Calculated properties

compound & symmetry & case & theory & remark & result \\
\hline
amorphous In-Ga-Zn oxide (In:Ga:Zn = 1:2:1) & - & O atom (neighbours Ga at 1.85 Å (which has 4 O), Zn at 1.91 Å (4 O), In at 2.18 Å (6 O)), defect-free, quenched sample 8, 1 eV broadening, energy scale calibrated to ZnO's measured peak & r²SCAN with a full core hole & such values missed their lab check; a learned potential made the glass & O K-edge onset energy (σ = 0.25 Mb) 532.05 eV; centroid energy of the O K-edge absorption spectrum between 528 and 548 eV 538.17 eV; 1st peak energy in O K-XANES (of 3 peaks) 534.5 eV; O K-edge XAS peak position (peak 2 of 3) 537.5 eV; O K-edge XANES peak position (peak 3 of 3) 540.9 eV \\
trivalent silicon defect bonded to three oxygen atoms near the SiO$_{2}$/Si(001) interface in model 4 & - & 3.3 Å into the amorphous SiO2 from interface 1, total charge 0, reaction: Si• + H2O → Si-OH + H & LC-ωPBE & one path at one site in one model; the bonds that change differ from those named; a higher saddle may be missing; only one step of a longer route, starting from an intermediate; not checked against measurements & E$_{a}$,rev 1.00 eV \\
the gas-phase dissociative ionization e⁻ + BMe2(NMe2) → BMe2 + NMe2⁺ (rearranged) + 2 e⁻ & - & - & PBE0-D3(BJ)//ωB97X-D3(BJ) & not checked against measurements & minimum energy thermochemically required for the reaction at 0 K 10.97 eV \\
Ge(100)-(2×1), with one H on each dimer atom & - & Si atom (in Cl3Si; bonded to 3 Cl, and to Ge of the surface) of the adsorbed product of the step Ge-H* + SiCl4 → Ge-SiCl3* + HCl, coverage 0.78 per nm² & r²SCAN on r²SCAN+rVV10 geometries & the product may have lower forms & initial-state Bader charge of Si (no core hole) 2.15 e; Si Bader charge (core-hole state, incl. hole charge) 1.52 e; screening electrons gained by the adsorbate with the core hole (Bader count, which overstates charge transfer) 0.65 \\
monolayer AgSbP$_{2}$Se$_{6}$ in the CuInP$_{2}$S$_{6}$ structure & - & coherent switching, fixed cell & DFT (LDA) & not checked against measurements & E$_{b}$ for polarization reversal 68.39 meV per 10-atom cell \\
amorphous indium zinc oxide with an atomic In:Zn ratio of 2:1 & - & O atom (bonded to 4 In; 2.04 Å from the defect) at an O vacancy (charge +2; the missing O was bonded to 3 In; nearest metals In at 1.9 Å, In at 2.2 Å, In at 2.5 Å, In at 3.0 Å and In at 3.2 Å) & LAK on r²SCAN geometries & such values missed their lab check; a learned potential made the glass & electric quadrupole coupling constant C_Q of the O-17 nucleus 2.87 MHz \\
alpha-quartz silica & - & ($\mathrm{Al_{Si}}$–$\mathrm{Zr_{Si}}$) defect complex, N↑ − N↓ equivalent to 2 μB at q = +1 and 1 μB at q = 0, higher-lying local minimum at q = +1 & DFT-HSE06 & the same atoms are lower as another defect; such energies were too low in their lab check & vertical transition energy for radiative electron capture, initial charge state +1 6.42 eV; vertical photoionization energy for hole emission from charge state +1 1.40 eV \\
Rh(CH$_{2}$CHCH$_{2}$)$_{3}$ on the (111) surface of rhodium precovered with 5.1 hydrogen atoms per nm² & - & surface cell area 1.57 nm² & optB88-vdW//rev-vdW-DF2 & the same calculation in rev-vdW-DF2 missed its lab check on clean surfaces & binding energy to the surface (negative if bound) -1.72 eV \\
MoSi$_{2}$(110) surface step SiBrI$_{2}$(a) → SiBrI(a) + I(a) (tetragonal phase, Mo/Si-terminated) & - & - & optB88-vdW//rev-vdW-DF2 & not checked against measurements & reaction energy for separately adsorbed reactants and products -0.23 eV \\
a Ga vacancy near the interface of Al2O3 on In0.5Ga0.5As(110) & - & 5.0 Å into the In0.5Ga0.5As from interface 1, the upper (110) face of In0.5Ga0.5As against Al2O3, at a site bonded to 4 As & HISS & one site in one model; includes a wider rearrangement of the stack; the defect moves or rebonds away from this site; not converged with the cell's size; the same calculation in HSE06 missed its lab check & defect transition level (+1/-3) above E$_{V}$ of In$_{0.5}$Ga$_{0.5}$As 0.56 eV \\
HfZrO4 & Pc & vacancy of O next to a vacancy of O, on the O site with 2 Hf + 1 Zr neighbours at a mean 2.11 Å and the O site with 2 Hf + 2 Zr neighbours at a mean 2.19 Å, net spin 1 μB at charge +3 and 0 μB at charge +2, in a metastable form at charge +3 & DFT-HSE06 & one charge is never the lowest (negative U); the pair isn't bound at some charges; such barriers missed their lab check, and real ones can be far lower & E$_{b}$ (Marcus), electron capture, q = +3 0.30 eV \\
CuAu-I ordered GaInAs$_{2}$ & - & $\mathrm{Ti_{Ga}}$, overall spin moment 0 μB when the defect charge is +1, 1 μB when it is 0 & DD-r²SCAN & such values missed their lab check & 0 K emission peak width (FWHM) for capture of a CBM electron by the +1 charge state 0.13 eV; PL FWHM (0 K, hole capture, initial charge 0) 0.13 eV \\
hexagonal lanthanum oxide & #164 & ($\mathrm{F_{O}}$–$\mathrm{N_{O}}$) defect complex, charge -1, spin 1/2, on the O site with 6 La at a mean 2.73 Å and the O site with 4 La at a mean 2.39 Å, about Cs symmetry, nucleus: F with 6 La at 2.73 to 2.87 Å and 5 O at 3.02 to 3.10 Å, part of the defect, 5.04 Å from the atom with the most spin & DFT-HSE06 & this charge is never the stable one; the defect's images may have set the spin's place; in a test radical the isotropic part was over 25% off the all-electron value & ¹⁹F hyperfine A-tensor eigenvalue with the smallest absolute value -2.79 MHz; middle-magnitude ¹⁹F HFC tensor principal component -3.15 MHz; principal fluorine-19 hyperfine coupling of greatest magnitude 4.62 MHz; core-polarization contribution to the isotropic ¹⁹F hyperfine constant -0.21 MHz \\
amorphous gallium zinc oxide with an atomic Ga:Zn ratio of 2:1 & - & O atom (bonded to 3 Ga and 1 Zn; to 2 Ga and 1 Zn without the defect; 3.48 Å from the defect) at an O vacancy holding one H (charge -1; as H on metal; the missing O was bonded to 3 Ga; nearest metals Ga at 1.7 Å, Ga at 1.8 Å, Ga at 2.2 Å, Zn at 2.9 Å and Ga at 3.1 Å) & DFT-r2SCAN & such values missed their lab check; a learned potential made the glass; metals trap two of the electrons & electric quadrupole coupling constant C_Q of the O-17 nucleus 2.82 MHz; electric-field-gradient (EFG) asymmetry η 0.71 \\
fcc platinum & - & $\mathrm{Rh_{Pt}}$ & RPBE & the same calculation in PBEsol missed its lab check & V$_{rel}$ -1.6 Å3; strain derivative of the formation energy under tensile biaxial strain in the (111) plane 17 meV/%; strain derivative of the defect formation energy under uniaxial tension along [100] 4 meV/% \\
alpha-quartz germanium dioxide & - & $\mathrm{V_{Ge}}$, N↑ − N↓ equivalent to 0 μB at q = -2 and 1 μB at q = -3, higher-lying local minimum at q = -2 & HISS & a lower electronic state was found; one charge is never the lowest (negative U); an unsure charge correction; the carrier changes its orbital on the way; one vibration describes it poorly; such barriers missed their lab check, and real ones can be far lower & classical h⁺ capture barrier (CCD curve crossing, q$_{initial}$ = -3) 0.00 eV \\
reaction RhF5* → RhF4* + F* on Si-terminated MnP-type RhSi(011) (axes b < a < c) precovered with 7.6 F per nm² & - & surface cell area 1.58 nm² & rev-vdW-DF2 & the surface itself rearranges; the layer rearranges into a higher form than its reference, and a lower one may exist; the search may have missed a lower arrangement of the layer & d$_{TS}$(Rh-F), breaking bond 2.57 Å; imaginary frequency of the transition state (magnitude, rigid slab) 116 1/cm; total net Bader charge of the adsorbed species in the TS geometry -1.97 e; zero-point energy correction to the forward activation energy -0.02 eV \\
Ni(CH$_{2}$CHCH$_{2}$)$_{2}$(g) + 2 SiH$_{3}$CH$_{3}$(g) → NiSi$_{2}$(s) + 3 C$_{2}$H$_{4}$(g) + C$_{2}$H$_{2}$(g) + 4 H$_{2}$(g) & - & - & ωB97M-V with measured sublimation enthalpies and rev-vdW-DF2's formation energy of the solid & this method missed its lab check & reaction enthalpy at 298 K 1.38 eV \\
gas-phase reaction ZnMe(OEt) → ZnHMe + MeCHO & - & - & transition-state theory on ωB97M(2)//PBE0-D3(BJ) & not checked against measurements & log10 of the high-pressure-limit rate constant in s⁻¹ at 300 °C -0.1; log10 of the high-pressure-limit rate constant in s⁻¹ at 400 °C 2.0 \\
free pair of neutral lutetium and lead atoms & - & lowest state found, E(AB) − E(A) − E(B) & scalar-relativistic MP2 & not checked against measurements; lacks spin-orbit coupling, which matters here & interaction potential at an internuclear distance of 1.2 Å 138.0 eV; interaction potential at an internuclear distance of 1.3 Å 91.73 eV; interaction potential at an internuclear distance of 1.4 Å 61.22 eV; interaction potential at an internuclear distance of 1.5 Å 40.83 eV; interaction potential at an internuclear distance of 1.6 Å 27.11 eV; interaction potential at an internuclear distance of 1.8 Å 11.53 eV \\
F adsorbed on clean Cu(100), coverage 15.8 nm⁻² & - & reaction F(g) → F(surface), 1.01 nm² surface cell & RPBE//r²SCAN+rVV10 & r2SCAN+rVV10 missed its lab check; a rebuilt layer, which a real surface needn't reach & mean reaction energy between zero coverage and this coverage -3.29 eV \\
reaction of NH$_{2}$O⁻(aq) with the low-k SiOCH model cluster Si(OH)$_{2}$F-CH$_{3}$ that cleaves the Si–C bond & - & extra explicit waters: 3, etchant: 1 M, mechanism: associative & ωB97M-V/SMD//B3LYP-D4 & this method missed its lab check; B3LYP-D4 and ωB97M-V disagree, so the saddle may be misplaced & ΔG‡(25 °C, largest rise from reactants or any earlier minimum) 144.1 kJ/mol; log10 k (Eyring, per bond, k in s⁻¹, 25 °C, 1 M etchant) -12.5; dilute-limit log k at 25 °C (k = second-order Eyring rate constant per bond in M⁻¹ s⁻¹) -7.3 \\
sapphire (alumina) & - & $\mathrm{P_{O}}$, in the q = -1 charge state & r²SCAN + T-matrix & not checked against measurements; the defect's scattering is probably a little low; a charged defect's resonance can depend on the cell's size & frequency of the lowest phonon-scattering resonance, sharp or broad, determined from scattering phase shifts 4.9 THz \\
2D SnSe (monolayer, SnS prototype) & - & at +4% strain along the zigzag axis with the other axis held, in a form that is relaxed from a start with the two planes slid opposite ways, and the metals close together between the chalcogens, on the polar form's lattice & DFT-PBEsol & not checked against measurements; the gap closes, so it's sensitive to the k-mesh; the polar form is unstable & relative energy (polar phase set to zero) 378.67 meV per 4-atom cell \\
N DB with three Ga back bonds near the Al$_{2}$SiO$_{5}$/(0001) GaN interface & - & 1.1 Å into the GaN from interface 2, the N face, (000-1), of GaN against Al2SiO5, total charge +1, reaction: among the atoms of N-H + H on an anion, a step that breaks N-H and O-H and forms N-H and O-H & DFT-r2SCAN & one path at one site in one model; the reactants have a lower arrangement; not checked against measurements & initial-state energy relative to an isolated neutral dangling bond, gas-phase H$_{2}$ and a hole at the valence-band maximum of GaN -3.59 eV \\
zircon (ZrSiO$_{4}$) & - & $\mathrm{F_{O}}$, overall spin moment 0 μB when the defect charge is +1, 1 μB when it is 0 & HISS & one charge is never the lowest (negative U) & generalized coordinate change ΔQ, charge states +1/0 1.76 amu^½ Å; maximum atomic displacement between charge states +1 and 0 0.22 Å \\
amorphous gallium zinc oxide with an atomic Ga:Zn ratio of 5:1 & - & Ga atom (bonded to 4 O; 3.59 Å from the defect) at interstitial H (charge -1; as H on metal; nearest metals Zn at 1.7 Å, Ga at 1.7 Å, Zn at 2.5 Å, Ga at 2.9 Å and Ga at 3.1 Å) & HSE06 on r²SCAN geometries & such values missed their lab check; a learned potential made the glass; usually not the lowest form at this charge & C_Q (e²qQ/h) of ⁷¹Ga 20.6 MHz \\
bare NiSi(010), in the setting Pnma, whose b is the shortest axis & - & surface Ni atom (bonded to 4 Si, and to S of the adsorbate; 0.2 Å above the adsorbate-free surface's top heavy atom) beside reacted SF4 (split into F2S (on Ni) and 2 × F (on Si)), coverage 0.89 per nm² & r²SCAN ΔSCF on r²SCAN+rVV10 geometries & its lab check passed, but had no case like this; the thin slab distorts; the surface is metastable, as it has a lower form; its calibration, in a metal, may not carry over; other products may be lower & Ni 2p3/2 core-level binding energy relative to E$_{F}$ (calibrated against one experimental peak) 853.55 eV \\
bare tetragonal SrTiO3(001), TiO2-ended & - & ordered monolayer of the phosphonic acid C10H6F17O3P (R-PO(OH)2 → RPO3H* + H*, R = 1H,1H,2H,2H-perfluorodecyl, H* on a surface anion), areal density 1.65 nm⁻², 1-molecule supercell & BEEF-vdW on rev-vdW-DF2 geometries & this kind of calculation missed its lab check; such changes were mostly too negative & work function change upon coating (vacuum level shift, no band bending) -0.56 eV \\
solid Tm(C17H29)2(BH4) (C17H29 has SMILES CC(C)(C)c1cc(C(C)(C)C)[c-](C(C)(C)C)c1) & - & molecular solid crystallizing in C2/c, primitive cell containing 2 formula units & rev-vdW-DF2 & - & mass per unit volume 1.343 g/cm³; lattice parameter along the unique axis 16.003 Å \\
a shorted capacitor of polar (Pca21) HfO2 (001) between Ti-ended TiN(111) electrodes & - & 8 cation planes thick, rock-salt TiN strained to fit the film, abrupt single-domain model, polarization counted from cubic fluorite, with 1/2 O removed and 1/2 F added for each outermost cation at its top interface, at the top electrode & RPBE on r²SCAN+rVV10 geometries & the same calculation in r2SCAN+rVV10 missed its lab check; includes any change in the interface's bonding & Φ$_{n}$(P away from electrode) − Φ$_{n}$(P toward electrode) 0.31 eV \\
amorphous gallium zinc oxide with an atomic Ga:Zn ratio of 1:5 & - & O atom (bonded to 1 Ga and 3 Zn at 1.87 to 2.09 Å) (the lower in coupling of 2 such), pristine structure from quench run 4 & r²SCAN with semicore states & such values missed their lab check; a learned potential made the glass & electric quadrupole coupling constant C_Q of the O-17 nucleus 2.22 MHz \\